* short-circuited Ir/o-Hf0.5Zr0.5O2/Ir heterostructure (polar Pca2_1 phase, all layers (111)-oriented), 6 cation planes thick, ordered alloy, fcc Ir strained to fit the film, abrupt single-domain model, polarization counted from cubic fluorite, with 1/2 O removed and 1/2 F added for each outermost cation at its top interface: PBEsol with a finer k-mesh on r2SCAN+rVV10 geometries (remark: not checked against measurements) energy difference between the polarities (polarized up minus down) -0.06 J/m²
* zincblende ZnSe (space group F-43m, cubic), Sn substituting for Zn (SnZn), charge +2, atom: Se with 3 Zn at 2.55 Å and 1 Sn at 2.56 Å, 2.6 Å from the defect: r²SCAN Bader charge of Se (ground state) -0.72 e, change in the Bader charge of Se (from the perfect crystal) 0.08 e